Calculated properties

crystal	system	functional	remark	result
C-substituted GaAlAs₂ (P-4m2, 12.5% of the Al sublattice, dopant concentration 1.4×10²¹ cm⁻³)	ordered alloy, periodic array of neutral dopants, at the undoped r2SCAN lattice, no spin-orbit coupling	HSE06 on r2SCAN geometries	not checked against measurements	undoped-host Γ-valley offset EΓ − Ec 0.049 eV; energy of the electron valley a fraction 0.94 from Γ toward M, referenced to the CBM, undoped host 0.254 eV; doping-induced change in the energy of the conduction valley at 0.94 of the way along Γ→M relative to the CBM 0.064 eV
Ge (Fd-3m) doped with 1.56 at.% substitutional S (6.8×10²⁰ cm⁻³)	periodic array of neutral dopants, at the undoped r2SCAN lattice, no spin-orbit coupling, conduction band edge taken at L	TASK on r2SCAN geometries	not checked against measurements; its carriers are neither clearly free nor bound	undoped-host Γ-valley offset EΓ − Ec -0.077 eV; Δ-valley energy at 0.81 Γ–X relative to the CBM (undoped) 0.439 eV; dopant-induced change in the offset from the band edge of the conduction valley at 0.81 of the Γ–X line 0.178 eV
Mg-doped GaAlAs₂ (P-4m2, 6.25% of Ga sites substituted, 6.8×10²⁰ cm⁻³)	ordered alloy, periodic array of neutral dopants, at the undoped r2SCAN lattice, no spin-orbit coupling	TASK on r2SCAN geometries	not checked against measurements	undoped-host Γ-valley offset EΓ − Ec 0.160 eV; change with doping in the energy of the zone-centre valley relative to the conduction band edge 0.043 eV; energy of the electron valley a fraction 0.94 from Γ toward M, referenced to the CBM, undoped host 0.352 eV; doping-induced change in the energy of the conduction valley at 0.94 of the way along Γ→M relative to the CBM 0.004 eV